First-principles data

| crystal | system | functional | remark | newly formed Si–O bond distance in the final state [Å] |
|---|---|---|---|---|
| low-cristobalite SiO2(101) carrying 4.9 single (Q³) SiOH groups per 100 Å² | reaction Y-O-H* + SiH3(NiPr2) → Y-O-SiH3* + HNiPr2 (next cycle's ligand exchange; following O-H* + YCp3 → O-Y(C5H5)2* + CpH and then O-Y(C5H5)2* + H2O → O-Y(C5H5)(OH)* + CpH and then O-Y(C5H5)(OH)* + H2O → O-Y(OH)2* + CpH; the grafted Y is bonded to three O and one OH of the surface), 1.63 nm² cell | r2SCAN+rVV10 | a surface group had already gained or lost an atom, unlike in the equation; the reference surface relaxed to a lower form; the starting fragment isn't quite the equation's | 1.61 |